First-principles data

V4MoAl (P4/mmm) by r²SCAN => volume 14.2 Å³/atom
Li3NbS4 (I-43m) by r²SCAN => volume 17.2 Å³/atom
TlY3O6 (R-3) by r²SCAN => volume 15.0 Å³/atom
Ba3Pd4Zn2In2 (P-3m1) by r²SCAN => volume 26.8 Å³/atom